Calculated properties

Crystal, Symmetry, Case, Theory, Calculated band gap Eg [eV], observed
Ba1 Ca1 In2 O2 Sr4, "I4/mmm, No. 139", [001]–[100] shear strain: +1.12%, r2SCAN, 0.00, -
La3 Sn2 Zn2, "Immm, No. 71", -, r2SCAN, 0.00, -
silver(I) sulfide, "C2/m, No. 12", -, rVV10, 0.00, Ag2S (P21/c): band gap 0.9 eV (300 K)
Nb1 Ru4 Ti2 W1, "P4/mmm, No. 123", -, HSEsol+SOC, 0.00, -
Ge4 Ir1 Ni1, "P4/mmm, No. 123", -, SCAN, 0.00, -
At2 Cd1, "R-3m, No. 166", under an applied pressure of 2 GPa, r²SCAN+D3(BJ), 1.62, -
La1 Pt2 Sc1, "Amm2, No. 38", fixed LaYPt2 cell, HISS, 0.00, -
Cd1 Mg1 S1 Te3 Zn2, "Pm, No. 6", -, GW (G0W0@r²SCAN), 1.96, -
Ge1 Mg2 Sn1, "I4/mmm, No. 139", -, r²SCAN+D3(BJ), 0.00, -
Ag2 S4 Si1 Zn1, "Pc, No. 7", -, HSE06, 2.99, optical gap 3.28 eV
Mg2 Se5 Te1 Zn4, "P3m1, No. 156", -, MGGAC, 1.99, -
PbRuTeO6, P312, -2% biaxial strain in the (0001) plane, r2SCAN, 0.24, -
zinc(II) selenide, "P42/mnm, No. 136", -, HSE06, 2.46, "ZnSe (zincblende, F-43m): band gap 2.67 eV"
Al4 Se3 Sr2 Te5, "P1, No. 1", -, HSE06, 2.61, -
Sc3InO6, P-3m1, -, HSE06, 4.34, -
C4 Si3 Ti1, "P3m1, No. 156", under an applied pressure of 5 GPa, WC, 0.98, -